Crystal	Space group	System	Method	Result	measured
LaCuSi	P4/nmm	-	DFT-PBEsol	E_f -0.6 eV atom⁻¹	-
C7H6Cl4N2O2	Cc	at p = 4 GPa	HSE06+D3	calculated electronic band gap 3.8 eV	-
BaLa4Y4	I4/mmm	-	DFT-r2SCAN	DOS near E_F (about ±0.2 eV) 1.529 states/eV per atom; G_Hill 14.77 GPa; polycrystalline Young's modulus (Hill) 37.24 GPa; elastic tensor component C11 50.34 GPa; elastic tensor component C12 5.82 GPa; elastic tensor component C13 21.06 GPa	-
hexagonal cadmium telluride	-	-	DFT-PBEsol	ρ 5.821 g/cc; average nearest-neighbor distance 2.811 angstrom; unit-cell edge length a 4.585 angstrom; c-axis length 7.521 angstrom; avg. NN distance at the Cd site (4 neighbors) 2.812 angstrom	density 5.9 g/cm³ (wurtzite, 300 K), a = 4.57, c = 7.47 Å (wurtzite, 298 K)